First-principles data

PET-OMAD-S (machine-learned potential) gives orthorhombic cobalt monogermanide (CoGe) in Pnma (biaxial ε_∥ = -1%, (010) plane) an atomic volume of 12.7 Å³ per atom.
GGA-PBEsol predicts that trigonal Al3Hg3S3I2Br in P31m has an atomic volume of 28.0 Å³ per atom.
LDA predicts that half-Heusler SnPtMg has an atomic volume of 20.4 Å³ per atom.
SevenNet-0 (machine-learned potential) predicts that cubic AuBa4 in Pm-3m has an atomic volume of 55.9 Å³ per atom.
r²SCAN gives Hf4GaSi in I422 an atomic volume of 19.1 Å³ per atom.
r2SCAN+D3(BJ)-ATM gives tetragonal HfBa2O4 in I4/mmm an atomic volume of 16.6 Å³ per atom.
r²SCAN predicts that Cr3Si-type SnMo3 has an atomic volume of 16.6 Å³ per atom.
r2SCANh predicts that tetragonal Al2GaN3 in I4/mmm (at 20 GPa) has an atomic volume of 8.0 Å³ per atom.